Computed values

## Ba2Cu2HfSe3S2 (space group C2/m)
DFT-LDA results
remark: doubtful: it includes the strain energy of another functional's geometry
mixing energy relative to Ba₂Cu₂HfS₅ and Ba₂Cu₂HfSe₅ in the C2/m structure: 6.063 meV/atom